Computed values

Compound & Method & Result \\
\hline
cubic SrS(100) deposited on zinc-blende ZnTe(110), fit 2 & r²SCAN+rVV10 & work per unit area to separate the interface into two free surfaces 0.425 J/m^2; minimum interfacial distance 2.39 angstrom; interface dipole barrier -1.51 eV \\
rhombohedral PdCoO2(0001) deposited on orthorhombic ZrGe2(021) & r²SCAN+rVV10 & work per unit area to separate the interface into two free surfaces 4.26 J/m^2; minimum interfacial distance 2.29 angstrom; contact potential Vc -0.344 eV \\